{"compound": "Rb₂RuCl₅F", "space_group": "I4mm", "method": "r²SCAN+rVV10 shifted to the HSE06 gap", "real part of the refractive index at 589 nm with the electric field perpendicular to c": 1.92, "index of refraction along c at a wavelength of 589 nm": 1.91}
{"compound": "thallium lead bromide (Tl₂Pb₃Br₈)", "space_group": "C2/m", "method": "r²SCAN shifted to the HSE06 gap + SOC", "index of refraction along b at a wavelength of 589 nm": 2.27, "principal index of refraction at λ = 589 nm with vibration direction 32° from c": 2.28, "refractive index for 589 nm light polarised at an angle of 51° to the a-axis": 2.34}
{"compound": "Ba₃ZnTiWO₉", "space_group": "P6₃mc", "method": "r²SCAN shifted to the HSE06 gap", "real part of the refractive index at 589 nm with the electric field perpendicular to c": 2.15, "index of refraction along c at a wavelength of 589 nm": 2.14}
{"compound": "zirconium cobalt iridium arsenide (Zr₂CoIrAs₂)", "space_group": "Pm", "method": "r²SCAN shifted to the HSE06 gap", "index of refraction for a-polarized light (589 nm)": 4.81, "index of refraction along b at a wavelength of 589 nm": 4.82, "refractive index at 589 nm normal to the ab plane": 4.99}
{"compound": "rubidium tungsten fluoride (Rb₃WF₆)", "space_group": "P4/mnc", "method": "r²SCAN+U shifted to the HSE06 gap", "real part of the refractive index at 589 nm with the electric field perpendicular to c": 1.51, "index of refraction along c at a wavelength of 589 nm": 1.52}
{"compound": "C₆H₈CdN₆O₆", "space_group": "P2₁/c", "method": "r²SCAN+rVV10 shifted to the HSE06 gap", "principal index of refraction at λ = 589 nm with vibration direction 21° from c": 1.48, "index of refraction along b at a wavelength of 589 nm": 1.77, "refractive index for 589 nm light polarised at an angle of 22° to the a-axis": 1.81}
{"compound": "CsHg2Br5", "space_group": "P21/m", "method": "r²SCAN+rVV10 shifted to the HSE06 gap", "index of refraction along b at a wavelength of 589 nm": 1.94, "refractive index at 589 nm normal to the ab plane": 2.05, "index of refraction for a-polarized light (589 nm)": 2.27}
{"compound": "LiCr(PO4)(OH)", "space_group": "P-1", "method": "r²SCAN+U shifted to the HSE06 gap", "refractive index at 589 nm in a direction 38° from the b axis": 1.76, "principal index of refraction at λ = 589 nm with vibration direction 8° from c": 1.76, "refractive index for 589 nm light polarised at an angle of 49° to the a-axis": 1.78}
{"compound": "sodium plutonium fluoride (NaPu₂F₇)", "space_group": "R-3m", "method": "r²SCAN shifted to the HSE06 gap", "real part of the refractive index at 589 nm with the electric field perpendicular to c": 1.53, "index of refraction along c at a wavelength of 589 nm": 1.57}
{"compound": "SrV(BO3)2", "space_group": "P-1", "method": "r²SCAN+U shifted to the HSE06 gap", "principal index of refraction at λ = 589 nm with vibration direction 40° from c": 1.81, "principal index of refraction at λ = 589 nm with vibration direction 50° from c": 1.95, "refractive index at 589 nm in a direction 31° from the b axis": 2.07}
{"compound": "sodium protactinium bromide (Na₂PaBr₆)", "space_group": "P-31c", "method": "r²SCAN+rVV10 shifted to the HSE06 gap", "real part of the refractive index at 589 nm with the electric field perpendicular to c": 1.78, "index of refraction along c at a wavelength of 589 nm": 1.76}
{"compound": "CsNaSe", "space_group": "P4/nmm", "method": "r²SCAN+rVV10 shifted to the HSE06 gap", "real part of the refractive index at 589 nm with the electric field perpendicular to c": 2.08, "index of refraction along c at a wavelength of 589 nm": 2.09}